At the HSE06 on r2SCAN geometries level, a Ga atom (bonded to 4 O at 1.82 to 1.94 Å) (the lower in coupling of 2 such) in amorphous In-Ga-O with In:Ga = 2:1 (pristine structure from quench run 5) (remark: such values missed their lab check; a learned potential made the glass) shows a ⁷¹Ga quadrupole coupling constant (C_Q) of 14.6 MHz. At the LAK on r2SCAN geometries level, a Ga atom (bonded to 4 O; 3.57 Å from the defect) at interstitial H (charge -1; as H on metal; nearest metals Ga at 1.6 Å, Ga at 2.5 Å, Ga at 2.9 Å, Ga at 3.0 Å and Ga at 3.2 Å) in amorphous Ga-Zn-O with Ga:Zn = 2:1 (remark: such values missed their lab check; a learned potential made the glass; usually not the lowest form at this charge) shows a ⁷¹Ga quadrupole coupling constant (C_Q) of -16.9 MHz. According to LAK on r2SCAN geometries, a Ga atom (bonded to 4 O; 3.46 Å from the defect) at interstitial H (charge +1; as a hydroxyl; nearest metals Ga at 2.4 Å, Ga at 2.5 Å, Ga at 2.6 Å, Ga at 3.0 Å and Ga at 3.4 Å) in amorphous In-Ga-O with In:Ga = 1:5 (remark: such values missed their lab check; a learned potential made the glass) has a ⁷¹Ga quadrupole coupling constant (C_Q) of 15.0 MHz. At the r2SCAN meta-GGA level, a Ga atom (bonded to 5 O; 3.83 Å from the defect) at interstitial H (charge +1; as a hydroxyl; nearest metals Ga at 2.2 Å, Ga at 2.4 Å, Zn at 2.5 Å, In at 3.0 Å and In at 3.0 Å) in a-In–Ga–Zn–O with cation ratio In:Ga:Zn = 3:2:1 (remark: such values missed their lab check; a learned potential made the glass) shows a ⁷¹Ga quadrupole coupling constant (C_Q) of -10.7 MHz and an electric field gradient asymmetry parameter of 0.33. According to HSE06 on r2SCAN geometries, a Ga atom (bonded to 5 O; 3.35 Å from the defect) at an O vacancy (charge +2; the missing O was bonded to 2 In and 1 Ga; nearest metals In at 2.2 Å, In at 2.3 Å, Ga at 2.8 Å, Ga at 3.3 Å and Ga at 3.5 Å) in amorphous In-Ga-O with In:Ga = 1:2 (remark: such values missed their lab check; a learned potential made the glass; includes a lasting rearrangement of the glass) has a ⁷¹Ga quadrupole coupling constant (C_Q) of 24.2 MHz. According to HSE06 on r2SCAN geometries, a Ga atom (bonded to 4 O; 3.23 Å from the defect) at interstitial H (charge +1; as a hydroxyl; nearest metals Zn at 2.5 Å, Ga at 2.5 Å, Ga at 2.6 Å, Zn at 2.6 Å and Ga at 2.7 Å) in a-In–Ga–Zn–O with cation ratio In:Ga:Zn = 1:4:1 (remark: such values missed their lab check; a learned potential made the glass; the sign means little, as η is near 1) has a ⁷¹Ga quadrupole coupling constant (C_Q) of 8.8 MHz. At the r2SCAN meta-GGA level, a Ga atom (bonded to 4 O; 3.34 Å from the defect) at an O vacancy holding two H (charge 0; as two H on metals; the missing O was bonded to 2 Ga and 1 Zn; nearest metals Ga at 1.7 Å, Ga at 1.9 Å, Zn at 2.0 Å, Ga at 3.0 Å and Ga at 3.2 Å) in amorphous Ga-Zn-O with Ga:Zn = 5:1 (remark: such values missed their lab check; a learned potential made the glass) shows a ⁷¹Ga quadrupole coupling constant (C_Q) of 22.8 MHz and an electric field gradient asymmetry parameter of 0.56. At the r2SCAN meta-GGA level, a Ga atom (bonded to 4 O at 1.83 to 1.88 Å) (the 4th highest in coupling of 5 such) in a-In–Ga–Zn–O with cation ratio In:Ga:Zn = 2:3:1 (pristine structure from quench run 3) (remark: such values missed their lab check; a learned potential made the glass) shows a ⁷¹Ga quadrupole coupling constant (C_Q) of 12.0 MHz and an electric field gradient asymmetry parameter of 0.75. At the LAK on r2SCAN geometries level, a Ga atom (bonded to 4 O; 3.19 Å from the defect) at an O vacancy holding one H (charge +1; as H on metal; the missing O was bonded to 3 Ga; nearest metals Ga at 1.8 Å, Ga at 2.1 Å, Ga at 2.4 Å, Ga at 3.2 Å and Ga at 3.5 Å) in amorphous Ga2O3 (remark: such values missed their lab check; a learned potential made the glass) shows a ⁷¹Ga quadrupole coupling constant (C_Q) of 15.8 MHz.